First-principles data

| Formula | Space group | Theory | Result |
|---|---|---|---|
| Ta4NiIr | I422 | r²SCAN | average atomic basin volume of tantalum from Bader analysis 16.1 Å³; average atomic basin volume of nickel from Bader analysis 13.9 Å³; average atomic basin volume of iridium from Bader analysis 20.3 Å³ |
| C$_4$H$_{14}$CaN$_2$O$_7$ | P$\bar{1}$ | r²SCAN+rVV10 | Pugh ratio (K/G) 2.47; speed of longitudinal sound waves 4.06 km/s; transverse wave speed c$_T$ 2.08 km/s; mean sound speed 2.33 km/s; T$_D$ 335 K; minimum lattice contribution to the thermal conductivity 1.1 W/m·K |